First-principles data

* trigonal La4Ir9Si2 in P-3m1, no. 164, (01-13) slab: r2SCAN+rVV10 E_surf 2.1 J m⁻²
* trigonal AgSb2Se6 in P-31m, no. 162, (0001) slab: r2SCAN+rVV10 E_surf 0.2 J m⁻²
* trigonal Na3Ti14N18 in P-31m, no. 162, (0001) slab: r2SCAN E_surf 0.7 J m⁻²
* tetragonal FeRhAl2 in I4/mmm, no. 139, (101) slab: r2SCAN E_surf 2.1 J m⁻²
* tetragonal Ru2NbGe in I4/mmm, no. 139, (213) slab: r2SCAN E_surf 1.9 J m⁻²
* Cr2VBO6 in Pnma, (101) surface: r2SCAN E_surf 1.7 J m⁻²
* monoclinic TiV47Ga15BC16 in Pm, no. 6, (101) slab: r2SCAN E_surf 2.3 J m⁻²
* Ra2N in P-3m1, (0001) surface: r2SCAN+D4 E_surf 0.3 J m⁻²